Simulation summary

* MoSi2 (I4/mmm), Ir migration by the interstitial mechanism: optB86b-vdW on r2SCAN geometries (remark: not checked against measurements) migration barrier (within the (001) plane) 3.13 eV, upper bound on the migration barrier (in all three dimensions) 3.59 eV
* diffusion of the interstitial H along the coincidence interface of Si-terminated CoSi2(111) with Ru(0001), matched at 7:13 surface cells, rotated by 5.2°, Ru strained by 2% and 2%: DFT-r2SCAN (remark: this method missed its lab check; an idealized interface) migration barrier (along [-101]) 0.44 eV, migration barrier (along [1-21]) 0.44 eV, migration barrier in the easiest direction minus the bulk's 0.24 eV, migration barrier in the easiest direction minus the bulk's, plus the segregation energy -0.56 eV
* diffusion of the pair of substitutional Ag and a vacancy on Ru sites along the Σ3 (111)[1-10] symmetric tilt grain boundary in CsCl-type RuAl: DFT-PBEsol (remark: not checked against measurements) migration barrier (along [1-10]) 3.17 eV, migration barrier (along [11-2]) 3.17 eV, migration barrier in the easiest direction minus the bulk's 0.84 eV, migration barrier in the easiest direction minus the bulk's, plus the segregation energy -0.43 eV
* zinc-blende GaP (F-43m), Mn migration by the interstitial mechanism, path: the lowest for long-range travel, charge +2: DFT-HSE06 (remark: not checked against measurements) migration barrier 0.96 eV, migration volume (positive if pressure raises the barrier) 3.3 Å³, slope of the migration barrier with tensile biaxial strain in the (001) plane -21 meV/%, slope of the migration barrier with tensile strain under uniaxial stress along [110] (minimum over orientations) -24 meV/%, slope of the migration barrier with tensile strain under uniaxial stress along [110] (maximum over orientations) 4 meV/%
* NbC (Fm-3m, No. 225), vacancy-mediated migration of iridium, on C's site, paired with a vacancy of C: PBEsol on r2SCAN geometries (remark: not checked against measurements; the ideal crystal is unstable in this method; activation energies built on it missed their lab check) migration barrier (in all three dimensions) 2.67 eV, top of the highest hop in which the guest moves (above the lowest guest-vacancy pair) 1.84 eV
* TiSi2 (Cmcm, No. 63), vacancy-mediated migration of platinum, on Si's site, paired with a vacancy of Si, axes a < c < b: RPBE on r2SCAN geometries (remark: not checked against measurements; activation energies built on it missed their lab check) migration barrier (within the (010) plane) 1.27 eV, upper bound on the migration barrier (in all three dimensions) 2.40 eV, top of the highest hop in which the guest moves (above the lowest guest-vacancy pair) 1.27 eV
* NiSi2 (Fm-3m), Os migration by the vacancy mechanism, on Ni's site, paired with a vacancy of Ni: DFT-r2SCAN (remark: not checked against measurements; activation energies built on it missed their lab check) migration barrier (in all three dimensions) 4.69 eV, top of the highest hop in which the guest moves (above the lowest guest-vacancy pair) 4.69 eV
* hexagonal La2O3 (P-3m1, No. 164), bromine diffusing interstitially, path: the lowest for long-range travel within one plane, charge -1: DFT-r2SCAN (remark: not checked against measurements) migration barrier 1.04 eV, migration volume (positive if pressure raises the barrier) 3.4 Å³, slope of the migration barrier with tensile biaxial strain in the (001) plane 138 meV/%, slope of the migration barrier with tensile strain under uniaxial stress along [100] (minimum over orientations) -61 meV/%, slope of the migration barrier with tensile strain under uniaxial stress along [100] (maximum over orientations) 177 meV/%